DFT results

A Ga atom (bonded to 4 O; 3.66 Å from the defect) at an O vacancy holding one H (charge +1; as H on metal; the missing O was bonded to 2 In, 1 Ga and 1 Zn; nearest metals Ga at 1.8 Å, Zn at 2.2 Å, In at 2.6 Å, In at 2.8 Å and Ga at 3.3 Å) in amorphous InGaZnO4 cooled from the melt at 270 K/ps was studied in r2SCAN meta-GGA (remark: not checked against measurements; a learned potential made the glass; without the cell's charged background, about 0.2 eV higher per unit of positive charge; with the core hole its sign may differ), where its initial-state chemical shift of the Ga 1s binding energy from its mean in the defect-free film equals 0.06 eV and its Ga 1s BE shift (initial state only, same atom, defective minus pristine) equals 0.04 eV.